Mg2CdHgTe4 in Amm2, I incorporated on the Te sublattice (ITe) (next to 1 Cd, 1 Hg and 2 Mg), 1 in 16 by DFT-LDA (remark: doubtful: it includes the strain energy of another functional's geometry) -> substitutional energy 0.3 eV
orthorhombic perovskite LaGaO3, Eu incorporated on the La sublattice (EuLa), 1 in 8 by DFT (PBEsol) -> substitutional energy 1.7 eV